Calculated properties

- pristine Ru(0001) against a methylated amorphous SiO2 model of SiOCH bearing 2.8 Si-CH3 and 1.4 OH groups per nm², initial uptake of bis(ethylcyclopentadienyl)ruthenium after the inhibitor butanoic acid (100 Pa; a layer with a one-molecule gap in each cell wherever it stays, which leaves SiOCH with none), precursor partial pressure 10 Pa: transition-state theory on optB88-vdW//r²SCAN+rVV10 (no better than guessing on published processes) (remark: r2SCAN+rVV10 missed its lab check on sticking probabilities; first steps on ideal surfaces, not a film's selectivity; one patch of a glass that a learned potential made; the limits are for a further step that takes 1 s or no time; the slab may have a lower form; this approach missed its lab check on selectivity; uptake on Ru(0001) is rough; uptake on SiOCH may be too high) lower limit of log10 of the uptake rate on Ru(0001) over that on SiOCH (150 °C) -9.3, upper limit of log10 of the uptake rate on Ru(0001) over that on SiOCH (150 °C) -5.6